indium phosphide, -1% equibiaxial strain in (001) by DFT (PBEsol) → ρ 4.833 g/cm³, mean NN distance 2.534 Å, smallest first-neighbour distance of phosphorus 2.534 Å, maximum distance from P to its first-shell neighbors 2.534 Å, out-of-plane strain ε$_{⊥}$ for the (001) orientation 1.111 %; vs measured: unstrained InP (cubic -43m, F-43m): density = 4787 kg/m³, or 4.787 g/cm³
SnZrO$_{4}$ (space group Pmn2$_{1}$) by DFT (PBE) → ρ 5.891 g/cm³, mean NN distance 2.096 Å, unit cell dimension a 3.252 Å, lattice parameter b 9.744 Å, cell parameter along the c axis 4.874 Å, Zr-site bond length averaged over the 6 nearest neighbours 2.114 Å
Zn$_{5}$Hg$_{2}$MgTe$_{8}$ (space group P3m1) by DFT (PBE) → ρ 5.798 g/cm³, mean NN distance 2.712 Å, unit cell dimension a 4.461 Å, Hg-site bond length averaged over the 4 nearest neighbours 2.826 Å
α-tin by DFT (PBEsol) (remark: doubtful) → ρ 5.645 g/cm³; vs measured: density = 5.76 g/cm³ (gray)
PdLaRbO$_{3}$ (space group Imm2) by DFT (PBEsol) → ρ 6.710 g/cm³, mean NN distance 2.161 Å, unit cell dimension a 3.704 Å, lattice parameter b 4.008 Å, cell parameter along the c axis 12.63 Å, La-site bond length averaged over the 3 nearest neighbours 2.382 Å
NbTiCN (space group P4/mmm) by DFT (PBE) → ρ 6.612 g/cm³, mean NN distance 2.187 Å, unit cell dimension a 3.094 Å, cell parameter along the c axis 4.375 Å, Nb-site bond length averaged over the 6 nearest neighbours 2.188 Å
H$_{4}$PF (space group P6$_{3}$mc) by DFT (PBE) → ρ 0.915 g/cm³, mean NN distance 1.497 Å, unit cell dimension a 5.190 Å, cell parameter along the c axis 8.402 Å, P-site bond length averaged over the 4 nearest neighbours 1.454 Å
Ba3ZrSn2O9 (space group P4/mmm) by DFT (PBEsol) → ρ 6.831 g/cm³, mean NN distance 2.241 Å, unit cell dimension a 4.163 Å, cell parameter along the c axis 12.41 Å, Sn-site bond length averaged over the 6 nearest neighbours 2.073 Å
NbLiNaSe$_{2}$ (space group P3m1) by PBE+D3(BJ) → ρ 4.492 g/cm³, mean NN distance 2.652 Å, unit cell dimension a 3.487 Å, cell parameter along the c axis 9.856 Å, mean first-shell distance ⟨R⟩ for the Se site 2.704 Å
MoSiC$_{2}$ (space group Ima2) by DFT (PBE) → ρ 5.222 g/cm³, mean NN distance 1.931 Å, unit cell dimension a 6.346 Å, lattice parameter b 6.621 Å, cell parameter along the c axis 8.964 Å
PtTiSi (space group F-43m), -0.8% equibiaxial strain in (001) by DFT (PBE) → ρ 8.825 g/cm³, mean NN distance 2.549 Å, smallest first-neighbour distance of platinum 2.549 Å, maximum distance from Pt to its first-shell neighbors 2.549 Å, out-of-plane strain ε$_{⊥}$ for the (001) orientation 0.970 %
C15 Zn$_{2}$Zr, uniaxial [001] strain of -3% by DFT (PBEsol) → ρ 7.781 g/cm³, mean NN distance 2.676 Å, smallest first-neighbour distance of zirconium 2.944 Å, maximum distance from Zr to its first-shell neighbors 3.135 Å; vs measured: unstrained Zn2Zr (cubic, Fd-3m): density = 7.16 g/cm³